DFT results

fluorinated bixbyite In2O3(111) with 3.4 F/nm², reaction In* + 3 F* + 3 CH3COOH(g) → In vacancy + In(CH3COO)3(g) + 3 HF(g) at a top In atom (originally bonded to 3 O and 3 F), 1.78 nm² supercell
functional: r²SCAN+rVV10
remark: this method missed its lab check on which materials etch
energy of the overall reaction per atom removed: 5.06 eV

bulk ScF3 (space group Pm-3m), etch reaction ScF3(s) + 2 N2H4(g) → ScF3(N2H4)2(g)
functional: ωB97M-V//r²SCAN+rVV10
remark: only r2SCAN+rVV10 has a lab check's verdict
energy of the overall reaction per atom removed: 1.11 eV

bulk FeCl2 (space group C2/m), etch reaction FeCl2(s) + 2 NH3(g) → FeCl2(NH3)2(g)
functional: rev-vdW-DF2//r²SCAN+rVV10
remark: only r2SCAN+rVV10 has a lab check's verdict
energy of the overall reaction per atom removed: -0.05 eV

(01-12) InF3 surface, reaction In* + 3 F* + 3 iPrOH(g) → In vacancy + In(OiPr)3(g) + 3 HF(g) at a top In atom (originally bonded to 6 F), 1.17 nm² supercell
functional: rev-vdW-DF2//r²SCAN+rVV10
remark: r2SCAN+rVV10 missed its lab check on which materials etch
energy of the overall reaction per atom removed: 4.99 eV

bulk NiF2 (space group P42/mnm), etch reaction NiF2(s) + CH3OH(g) → NiF(OCH3)(g) + HF(g)
functional: rev-vdW-DF2//r²SCAN+rVV10
remark: only r2SCAN+rVV10 has a lab check's verdict
energy of the overall reaction per atom removed: 2.29 eV

GaF3 in its bulk form (space group R-3c), etch reaction GaF3(s) + CF3COOH(g) → GaF2(CF3COO)(g) + HF(g)
functional: RPBE//r²SCAN+rVV10
remark: only r2SCAN+rVV10 has a lab check's verdict
energy of the overall reaction per atom removed: 0.99 eV

α-PdCl2 (110) surface, reaction Pd* + 2 Cl* + 2 PEt3(g) → Pd vacancy + PdCl2(PEt3)2(g) at a top Pd atom (originally bonded to 4 Cl), 1.55 nm² supercell
functional: r²SCAN+rVV10
remark: not checked against measurements
energy of the overall reaction per atom removed: -0.12 eV

amorphous AlF3, reaction Al* + 3 F* + 2 CO(g) → Al vacancy + AlF3(CO)2(g) at a top Al atom (originally bonded to 5 F), 1.39 nm² cell
functional: ωB97M-V//r²SCAN+rVV10
remark: not checked against measurements; one site of one small amorphous model
energy of the overall reaction per atom removed: 3.23 eV

(100) crystal face of the δ form of ZnCl2, reaction Zn* + 2 Cl* + 2 H(Me2amd)(g) → Zn vacancy + Zn(Me2amd)2(g) + 2 HCl(g) (Me2amd = N,N'-dimethylacetamidinate) at a top Zn atom (originally bonded to 4 Cl), 1.82 nm² supercell
functional: ωB97M-V//r²SCAN+rVV10
remark: r2SCAN+rVV10 missed its lab check on which materials etch
energy of the overall reaction per atom removed: 3.85 eV

bulk Fe (space group Im-3m), etch reaction Fe(s) + CH3COOH(g) → Fe(CH3COO)(g) + 0.5 H2(g)
functional: r²SCAN+rVV10
energy of the overall reaction per atom removed: 3.33 eV

MgF2(110), reaction Mg* + 2 F* + 2 iPrOH(g) → Mg vacancy + Mg(OiPr)2(g) + 2 HF(g) at a top Mg atom (originally bonded to 5 F), 1.58 nm² cell
functional: HSE06-D3(BJ)//r²SCAN+rVV10
remark: r2SCAN+rVV10 missed its lab check on which materials etch
energy of the overall reaction per atom removed: 7.22 eV

ZrF4(100) in the β phase, reaction Zr* + 4 F* + 4 iPrOH(g) → Zr vacancy + Zr(OiPr)4(g) + 4 HF(g) at a top Zr atom (originally bonded to 6 F), 1.54 nm² supercell
functional: HSE06-D3(BJ)//r²SCAN+rVV10
remark: r2SCAN+rVV10 missed its lab check on which materials etch
energy of the overall reaction per atom removed: 4.67 eV

MnCl2(10-14), reaction Mn* + 2 Cl* + 2 PF3(g) → Mn vacancy + MnCl2(PF3)2(g) at a top Mn atom (originally bonded to 5 Cl), 1.58 nm² cell
functional: ωB97M-V//r²SCAN+rVV10
remark: not checked against measurements
energy of the overall reaction per atom removed: 2.55 eV

amorphous HfF4 model, reaction Hf* + 4 F* + 3 Ga(NMe2)3(g) → Hf vacancy + HfF(NMe2)3(g) + 3 GaF(NMe2)2(g) at a top Hf atom (originally bonded to 6 F), 1.39 nm² supercell
functional: rev-vdW-DF2//r²SCAN+rVV10
remark: r2SCAN+rVV10 missed its lab check on which materials etch; one site of one small amorphous model
energy of the overall reaction per atom removed: 3.45 eV

(10-14) MgCl2 surface, reaction Mg* + 2 Cl* + 2 CNCH3(g) → Mg vacancy + MgCl2(CNCH3)2(g) at a top Mg atom (originally bonded to 5 Cl), 1.56 nm² supercell
functional: r²SCAN+rVV10
remark: not checked against measurements
energy of the overall reaction per atom removed: 1.44 eV

CdF2(111), reaction Cd* + 2 F* + Sn(acac)2(g) → Cd vacancy + CdF(acac)(g) + SnF(acac)(g) at a top Cd atom (originally bonded to 7 F), 1.50 nm² cell
functional: r²SCAN+rVV10
remark: this method missed its lab check on which materials etch
energy of the overall reaction per atom removed: 4.18 eV